Calculated properties

scalar-relativistic LDA gives an isolated neutral N–Sb atom pair (lowest-lying state found, measured from the free-atom dissociation limit) (remark: not checked against measurements) an interaction energy (1.6 Å apart) of -3.888 eV and an interaction energy (1.8 Å apart) of -5.195 eV.
PBEsol on r2SCAN+rVV10 geometries predicts that a freestanding MgO thin film with (100) surfaces and 8 cation layers derived from the Fm-3m rocksalt structure (2×2 supercell, 2 NH₃ adsorbed on each surface per 35 Å² cell) (remark: not checked against measurements) has a surface energy (mean of both faces, relative to the crystal and free NH3 at 0 K) of 0.57 J/m2, an energy relative to the bulk rock salt (Fm-3m) phase and free NH3 at 0 K of 78.5 meV per cation and an energy change from the bare film (per NH3 taken up, negative if favorable) of -0.467 eV.
rev-vdW-DF2 gives CHCHO* → HCO* + CH* on Mo(110) (remark: this method missed its lab check) an activation barrier from the adsorbed reactant of 0.68 eV.
r2SCAN+rVV10 predicts that rock salt AlN with Mg on 2.08% of the cation sites and O on 2.08% of the anion sites (stress-free, one quasi-random Al47MgN47O cell) has a volume per cation site of 16.47 Å³.
DFT (r2SCAN) gives P6_3mc GaN with a substitutional Si_Ga concentration of 9.2×10²⁰ cm⁻³ (2.08% of Ga sites) (regularly spaced neutral dopants, constrained to the pristine r2SCAN cell, no SO coupling) (remark: not checked against measurements) a dopant scattering potential for electrons (rms matrix element times cell volume, between states 0.61 Å⁻¹ apart and 1.21 eV from the band edge) of 21 eV Å³.
DFT (r2SCAN) predicts that an In atom (bonded to 6 O; to 5 O without the defect; 3.52 Å from the defect) at an O vacancy (charge +2; the missing O was bonded to 3 In; nearest metals In at 2.3 Å, In at 2.3 Å, In at 2.5 Å, In at 3.1 Å and In at 3.2 Å) in amorphous In-Ga-Zn oxide (In:Ga:Zn = 10:1:1) (remark: not checked against measurements; a learned potential made the glass; without the cell's charged background, about 0.2 eV higher per unit of positive charge; with the core hole its sign may differ) has an initial-state In 1s binding-energy shift (relative to its element's mean in the defect-free film) of -0.06 eV and an initial-state In 1s binding-energy shift (relative to the same atom without the defect) of 0.09 eV.
ωB97M-V//ωB97X-D3(BJ) gives gaseous CoCl(NHMe2) (name: chloro(dimethylamine)cobalt) (remark: not checked against measurements; the ion is at best metastable) an adiabatic electron affinity (the anion is in loosely held pieces) of -0.03 eV.
ωB97X-D3(BJ) gives Pt(CH₂CHCH₂)₂ + Si₂H₆ → Pt(CH₂CHCH₂)(SiH₃) + SiH₃CH₂CHCH₂ (silylation, gas phase) a transition-state entropy at 298 K and 1 bar (relative to the separated reactants, singlet path, step 1 of 2) of -172.3 J/(mol K) and a zero-point contribution to the transition-state enthalpy (relative to the separated reactants, singlet path, step 1 of 2) of 7.1 kJ/mol.
TASK predicts that Li₂IrIn in F-43m, No. 216 (remark: not checked against measurements) has a ballistic conductance per area (across the (001) plane) of 0.647 ×10¹⁵ S/m², a ballistic conductance per area (across the (110) plane) of 0.624 ×10¹⁵ S/m², a ballistic conductance per area (across the (111) plane) of 0.621 ×10¹⁵ S/m² and a ballistic conductance per area (mean over all planes) of 0.633 ×10¹⁵ S/m².
DFT (r2SCAN) predicts that a Si dangling bond (backed by two N and one O) with added OH near the interface of Si4O5N2 on Si(001) (4.1 Å into the a-Si₄O₅N₂ from interface 1) (remark: one site in one model; the site was built around H, so may be tight; a lower structure may be missing; not checked against measurements) has a binding energy (positive if bound) relative to a free OH radical (charge 0 before and after) of 4.19 eV, a binding energy (positive if bound) relative to a free OH radical (Fermi level at the VBM of Si) of 4.19 eV, a binding energy (positive if bound) relative to a free OH radical (Fermi level at mid-gap of Si) of 4.19 eV and a binding energy (positive if bound) relative to a free OH radical (Fermi level at the CBM of Si) of 4.19 eV.
r2SCAN ΔSCF predicts that an O atom (neighbours Ga at 1.89 Å (which has 4 O), In at 2.11 Å (6 O), Zn at 2.14 Å (4 O), In at 2.25 Å (6 O); 3.95 Å from the defect) at an O vacancy (charge +2; the missing O was bonded to 2 In, 1 Ga and 1 Zn; nearest metals Zn at 2.2 Å, Ga at 2.4 Å, In at 2.4 Å, In at 2.6 Å and Zn at 3.5 Å) in amorphous 2:1:1 indium-gallium-zinc oxide (remark: not checked against measurements; a learned potential made the glass; without the cell's charged background, about 0.2 eV higher per unit of positive charge) has a core-level O 1s binding-energy shift (relative to its element's mean in the defect-free film) of 0.40 eV.
RPBE gives Al-site Mn at the coincidence interface of NiAl(110) on O-terminated α-quartz SiO₂(0001) (interfacial solute density of one atom per 1.74 nm², 15:8 surface cells in coincidence at 30°, SiO₂ side strained by 2.9% and 0.8%) (remark: not checked against measurements; an idealized interface, with no sites tried inside the SiO2; the partner has distorted) a segregation energy from a substitutional site in bulk NiAl (negative if bound) (most stable site) of -0.33 eV.
LAK on r2SCAN geometries predicts that an O atom (bonded to 1 In, 1 Ga and 1 Zn; 3.65 Å from the defect) at interstitial H (charge +1; as a hydroxyl; nearest metals In at 2.6 Å, In at 2.7 Å, In at 2.7 Å, Zn at 2.7 Å and Zn at 3.6 Å) in amorphous InGaZnO4 of low density (5.24 g/cm³) (remark: such values missed their lab check; a learned potential made the glass) has a quadrupole coupling C_Q of ¹⁷O of 4.55 MHz.
DFT (r2SCAN) gives iron diffusing by the vacancy mechanism in scandium trialuminide (Al₃Sc) in Pm-3m, No. 221 (substitutional on the Al site, paired with V_Al) (remark: this method missed its lab check) an activation energy of diffusion at a fixed vacancy concentration of 1.51 eV.
r2SCAN+rVV10 on rev-vdW-DF2 geometries gives an ordered monolayer of the thiol C6H6S (R-SH → RS* + H*, R = phenyl, H* on a surface anion) on bare monoclinic WO₃(001) substrate (remark: not checked against measurements; a small difference, which magnifies errors; at one density or more, protons moved, so the layer isn't quite the equation's product) a reaction energy per added molecule (on going from 1.84 to 3.69 per nm², negative if favourable) of -1.2 eV.
rev-vdW-DF2 gives Zn-covered Cu(111) surface (atomic Zn adlayer) (supercell area of 0.9 nm²) (remark: not checked against measurements) a mean adsorption energy per adsorbate (negative if bound) (1.1 per nm²) of -1.10 eV and a mean adsorption energy per adsorbate (negative if bound) (17.7 per nm²) of -1.44 eV.
DFT (r2SCAN) gives polar orthorhombic (Pca21) ZrO₂ with Er on 6.25% of the cation sites and compensating vacancies on 1.56% of the O sites ((001) layer biaxially strained by +2%, one Zr₃₀Er₂O₆₃ quasirandom cell, no configurational averaging) (remark: not checked against measurements) a lattice constant a of 5.400 Å, a lattice constant b of 5.188 Å and a lattice constant c of 5.067 Å.
HSE06 on r2SCAN+rVV10 geometries gives Fe substituting for Ti with an associated O vacancy at the (100) 180° domain wall in the tetragonal phase of BaTiO₃ (with a and b clamped to SrTiO3, charge +1, defect at (0.5, 0.5, 0.5) and (0.5, 0.5, 0) of the non-polar parent's cell, one defect per 65 Å² of wall) (remark: not checked against measurements; the defect partly reverses its neighbours; uncorrected for its images' field, which can attract the wall) a binding energy to the wall (positive if they attract) of 0.023 eV and a size of its energy difference between the two domains of 0.035 eV.
r2SCAN+rVV10 on rev-vdW-DF2 geometries predicts that one Mg atom on a free-standing pristine TaS₂ monolayer with the trigonal prismatic 1H structure (remark: not checked against measurements; noisy, as this method makes the sheet falsely magnetic) has a barrier to pass through the sheet from where it lands of 4.47 eV.
r2SCAN + transition-state theory with a kT/h prefactor gives oxygen vacancy near the a-Al₂O₃/a-InGaZnO₄ interface (5.1 Å into the amorphous Al2O3 from interface 1, total charge +2, reaction: H in the O vacancy + H on a nearby anion → the vacancy + H2) (remark: one path at one site in one model; not checked against measurements) a log10 of the zero-point-corrected forward rate per second (at 125 °C) of -7.2, a log10 of the zero-point-corrected forward rate per second (at 400 °C) of 1.3, a log10 of the zero-point-corrected reverse rate per second (at 125 °C) of 7.6 and a log10 of the zero-point-corrected reverse rate per second (at 400 °C) of 10.0.
DFT (PBEsol) gives RhBi₂ in P2₁/c, No. 14 (r2SCAN cell and atomic positions, with c > a > b) a mean Fermi velocity of 5.24 ×10⁵ m/s.
LAK on r2SCAN geometries gives an O atom (bonded to 3 In at 2.12 to 2.21 Å) in amorphous 4:2:3 indium-gallium-zinc oxide (defect-free quenched configuration #6) (remark: such values missed their lab check; a learned potential made the glass) a quadrupole coupling C_Q of ¹⁷O of 3.74 MHz.
transition-state theory on rev-vdW-DF2//r2SCAN+rVV10 gives the reaction Ru(tmm)(CO)3 → C7H5O3Ru* + H* (by C-H scission; Ru(tmm)(CO)3 = tricarbonyl(trimethylenemethane)ruthenium) at a full inhibitor layer of (dimethylamino)trimethylsilane (bound by SiMe3(NMe2) → SiC5H14N* + ½ H2; 2.0 per nm²), less one molecule per cell, on bare W(110) (1.48 nm² cell, gas at 10 Pa) (remark: not checked against measurements; with estimated vibrations) a log10 of the rate constant of the reaction from the adsorbed state in s⁻¹ (250 °C) of 8.7.
PBE0-D3(BJ)//ωB97X-D3(BJ) gives gaseous IrO2Br (name: bromodioxoiridium) (remark: not checked against measurements) a vertical ionization energy of 10.22 eV, an adiabatic ionization energy of 10.07 eV, a vertical electron affinity of 2.22 eV, an adiabatic electron affinity of 2.63 eV and an anion vertical detachment energy of 2.93 eV.